compound & symmetry & case & functional & remark & result \\
\hline
InSbTe2 & R3m & - & r²SCAN+rVV10 & - & mean density of states in a window of roughly ±0.2 eV centred on EF 0.064 states/eV per atom \\
monoclinic Pd3 Se7 Ta1 Te1 & Pm & -1.2% uniaxial strain along [001] & DFT-LDA & - & mean density of states in a window of roughly ±0.4 eV centred on EF 0.437 states/eV per atom \\
monoclinic C8 Hf1 Mo2 Ta1 Zr4 & C2/m & - & PET-OMat-S (machine-learned potential) & - & cell volume per atom 11.9 Å^3/atom \\
SnWO5 & C2 & +3% uniaxial strain along [010], other dimensions held & DFT (PBEsol) & doubtful & hole effective mass mh* harmonically averaged over directions 3.126 m_e \\